Calculated properties

Ca₂MgSe₃ (P-3m1, no. 164) | DFT (PBEsol) | elastic constant C13 35.65 GPa | elastic constant C33 97.88 GPa | elastic constant C44 39.95 GPa | Poisson's ratio (Hill average) 0.241 | longitudinal speed of sound in a polycrystal 5.063 km/s | transverse speed of sound in a polycrystal 2.956 km/s
AlSc₂In₃N₆ (P3m1, no. 156) | DFT (PBEsol) | lowest optical phonon at the zone centre (negative if imaginary) 70.84 cm⁻¹ | mean electronic relative permittivity 8.907 | mean lattice thermal conductivity at 300 K 6.117 W/(m K) | lattice thermal conductivity across the c axis at 300 K 6.940 W/(m K) | mean lattice thermal conductivity at 300 K with a single isotope of each element 6.121 W/(m K) | long-wavelength refractive index (mean over directions) 2.985
Ti2SnO6 (P-31m) | HSE06 hybrid DFT | lattice constant a 4.996 Å | lattice constant c 4.440 Å | density 5.370 g/cm³ | mean distance to the nearest neighbour 1.958 Å | mean distance from Ti to its 6 nearest neighbours 1.943 Å
LuSc2Ga2N5 (R-3m) | r2SCAN+D3(BJ) | hole mass (harmonic mean over directions) 0.633 m_e
zinc blende SiGe (F-43m, no. 216), +0.5% uniaxial deformation along [110] | r2SCAN meta-GGA | density 3.914 g/cm³ | mean distance to the nearest neighbour 2.401 Å | shortest distance from Si to its first shell of neighbours 2.401 Å | longest distance from Si to its first shell of neighbours 2.405 Å | mean transverse strain -0.093 %
Pt₂CuGa (Fm-3m, no. 225) | HSEsol | theoretical band gap 0.00 eV
RbGeAs (P3m1) | PET-OMat-S (machine-learned potential) | elastic constant C44 16.73 GPa | Poisson's ratio (Hill average) 0.269 | longitudinal speed of sound in a polycrystal 3.459 km/s | transverse speed of sound in a polycrystal 1.944 km/s | elastic Debye temperature 206.7 K
LuOF (Pnma, no. 62), cell parameters taken from ScOF | LMBJ | theoretical smallest direct gap 7.505 eV
RuPdCuGa (Pmmm, no. 47) | PET-OMAD-S (machine-learned potential) | lowest optical phonon at the zone centre (negative if imaginary) 77.92 cm⁻¹
GaAl₄PSb₄ (R3m, no. 160) | HSE06 hybrid DFT | volume 27.4 Å³/atom
W6IrNi (Pm-3) | HSE06 hybrid DFT | volume 15.0 Å³/atom
CrNi₂ (Cmcm, no. 63) | SevenNet-0 (machine-learned potential) | formation energy -0.05 eV/atom
GaAl2P3 (P3m1) | DFT (PBEsol) | lowest optical phonon at the zone centre (negative if imaginary) 79.85 cm⁻¹ | mean lattice thermal conductivity at 300 K 44.78 W/(m K) | lattice thermal conductivity across the c axis at 300 K 50.46 W/(m K) | lattice thermal conductivity along the c axis at 300 K 33.42 W/(m K) | mean lattice thermal conductivity at 300 K with a single isotope of each element 45.79 W/(m K)
SnPbGe₃Si₃ (Pm, no. 6), ε_biax = +1.6% in the (001) plane | GAM (remark: without LO-TO splitting) | highest zone-center phonon frequency 336 cm-1
AlB₃P₂As₂ (P3m1, no. 156) | r2SCAN meta-GGA (remark: without LO-TO splitting) | highest zone-center phonon frequency 744 cm-1
Al4GeHfO10 (Amm2), at 5 GPa | HSE06 hybrid DFT (remark: without LO-TO splitting) | highest zone-center phonon frequency 927 cm-1
Cd3HgTe4 (P-43m) | Stillinger-Weber (force field) (remark: without LO-TO splitting) | highest zone-center phonon frequency 199 cm-1
Ru₄Al₃Ge (P4/mmm, no. 123) | PET-OMat-S (machine-learned potential) | bulk modulus 198 GPa
ZnNbF₆ (P312, no. 149), ε_biax = +1.6% in the (0001) plane | r2SCAN meta-GGA | lowest optical phonon at the zone centre (negative if imaginary) 94.60 cm⁻¹
Nb₂Rh₂BiSb (P-4m2, no. 115) | HSE06 hybrid DFT | net magnetic moment 0.33 μB/atom
SrCaO2 (R-3m) | mBJ | hole mass (harmonic mean over directions) 1.102 m_e
Na₂La₂SeS₃ (Cm, no. 8) | r2SCAN meta-GGA (remark: doubtful) | mean electron effective mass 0.66 m_e
RbLiHgF₆ (P312, no. 149) | PET-MAD-S 1.6 (machine-learned potential) | elastic constant C44 11.91 GPa | Poisson's ratio (Hill average) 0.341 | longitudinal speed of sound in a polycrystal 3.036 km/s | transverse speed of sound in a polycrystal 1.493 km/s | elastic Debye temperature 192.7 K
YScO₂S (P4mm, no. 99) | TASK (remark: doubtful) | mean electron effective mass 0.98 m_e